Simulation summary

At the PBEsol level, YAgTe2 (#12) shows a computed minimum direct band gap of 0.824 eV. According to HSE06, CsCN (#160) has a computed minimum direct band gap of 7.120 eV and a hole effective mass mh* harmonically averaged over directions of 2.237 m_e.